Calculations on C18H8O4 (P21/c) with HSE06+D3 yield a volume per atom of 10.3 A^3/atom.
Calculations on Ta3ZrW2C3 (P3m1) with r2SCAN meta-GGA yield a volume per atom of 13.7 A^3/atom.
With DFT (PBEsol), we obtain for intermetallic Fe3Ni2 (P-3m1) a volume per atom of 12.3 A^3/atom.
With r2SCAN meta-GGA, we obtain for LuSc2ZnN (P4/mmm) a volume per atom of 17.8 A^3/atom.